Simulation summary

r2SCAN+D3(BJ) gives a nanosheet of PdBr3 (space group C2/m) (layer count 1) a cleavage energy E_cl of 0.32 J m-2.

r2SCAN+D3(BJ)-ATM+SOC gives a sheet of TiTe2 (space group P63mc) (1 layer) a cleavage energy E_cl of 0.32 J m-2.

rVV10 gives a nanosheet of hafnium disulphide (space group R-3m) (4 monolayers) a cleavage energy E_cl of 0.39 J m-2.

r2SCAN+D3(BJ) predicts that a nanosheet of cadmium(II) bromide (space group R-3m) (layer count 1) has a cleavage energy E_cl of 0.20 J m-2.

PET-MAD-S 1.6+D3(BJ) (machine-learned potential) predicts that a nanosheet of tellurium trioxide (space group C2/m) (3 monolayers) has a cleavage energy E_cl of 0.22 J m-2.

DFT-LDA gives a nanosheet of ordered Zr0.25Ti0.75Te2 (space group R-3m) (2 monolayers) a cleavage energy E_cl of 0.22 J m-2.

r2SCAN+D3(BJ) predicts that a nanosheet of ordered ZrS1.5Se0.5 (space group C2/m) (layer count 1) has a cleavage energy E_cl of 0.31 J m-2.

r2SCAN+D3(BJ) gives a nanosheet of CaPS3 (space group R-3) (layer count 1) a cleavage energy E_cl of 0.25 J m-2.

r2SCAN+D3(BJ) predicts that a nanosheet of Nb3TeCl7 (space group P-3m1) (2 monolayers) has a cleavage energy E_cl of 0.28 J m-2.

r2SCAN+rVV10 gives a nanosheet of Mo3S2SeTe3 (space group Cm) (2 monolayers) a cleavage energy E_cl of 0.41 J m-2.

HSE06+D3 predicts that a nanosheet of MoSSe (space group Pmmn) (layer count 1) has a cleavage energy E_cl of 0.35 J m-2.

HSE06+D3 gives a sheet of N2S3Cl2 (space group P21) (2 layers) a cleavage energy E_cl of 0.20 J m-2.

PBEsol+D3(BJ) predicts that a nanosheet of La2GeI2 (space group R-3m) (layer count 1) has a cleavage energy E_cl of 0.50 J m-2.

DFT-LDA predicts that a nanosheet of CaBiBS4 (space group C2/m) (layer count 1) has a cleavage energy E_cl of 0.33 J m-2.

rVV10 gives a nanosheet of ordered In0.625Ga0.375Te0.25Se0.75 (space group Cm) (2 monolayers) a cleavage energy E_cl of 0.33 J m-2.

rev-vdW-DF2 gives a nanosheet of YZnPS (space group R-3m) (layer count 1) a cleavage energy E_cl of 0.33 J m-2.

r2SCAN+D3(BJ) gives a sheet of ZrSnSe4 (space group C2/m) (1 layer) a cleavage energy E_cl of 0.31 J m-2.

r2SCAN+D3(BJ) predicts that a nanosheet of BiIn3Sb2Te9 (space group Cm) (2 monolayers) has a cleavage energy E_cl of 0.32 J m-2.

r2SCAN+D3(BJ) predicts that a sheet of ScSe5 (space group Cmcm) (1 layer) has a cleavage energy E_cl of 0.30 J m-2.

HSE06+D3 gives a nanosheet of NaCN4H3O (space group Pmma) (layer count 1) a cleavage energy E_cl of 0.87 J m-2.

rVV10 gives a nanosheet of lead(II) iodide (space group P3m1) (4 monolayers) a cleavage energy E_cl of 0.27 J m-2.

DFT-LDA predicts that a nanosheet of Mg2Al2S3Te2 (space group P-3m1) (layer count 1) has a cleavage energy E_cl of 0.15 J m-2.

r2SCAN+D3(BJ) gives a nanosheet of InGa5Se5S (space group Cm) (2 monolayers) a cleavage energy E_cl of 0.28 J m-2.

r2SCAN+D3(BJ) predicts that a nanosheet of strontium hydride iodide (space group P4/nmm) (layer count 1) has a cleavage energy E_cl of 0.26 J m-2.